- Mn$_{2}$Pt$_{6}$B [Fm$\bar{3}$m]: r²SCAN bare conduction-electron plasma energy E$_{p}$ 3.94 eV, lowest plasmon excitation energy 23.92 eV, −ε$_{1}$/ε$_{2}$ at 633 nm 0.11, opaque-surface solar absorptance α$_{sol}$ 39 %, T$_{lum}$ (film thickness 10 nm) 16 %, average interband contribution to Im(ε) in the 800–2500 nm range 39
- TlCuPuS$_{3}$ [Cmcm]: r2SCAN shifted to the HSE06 gap n$_{∞}$ 2.88, electronic contribution to the dielectric constant 8.32, n(589 nm) 3.62, birefringence in the long-wavelength limit 0.525, birefringence Δn at 589 nm 1.516, absorption threshold for vertical transitions at α = 1 μm⁻¹ 1.72 eV
- Y$_{3}$RuGe$_{2}$ [Pnma]: r²SCAN D(E$_{F}$) 0.58 per eV per atom
- Sr5Pd2In [I4/mcm]: r²SCAN bare conduction-electron plasma energy E$_{p}$ 1.91 eV, lowest plasmon excitation energy 9.12 eV, −ε$_{1}$/ε$_{2}$ at 633 nm 0.35, opaque-surface solar absorptance α$_{sol}$ 44 %, T$_{lum}$ (film thickness 10 nm) 37 %, width of the energy range where the principal components of Re ε differ in sign 0.00 eV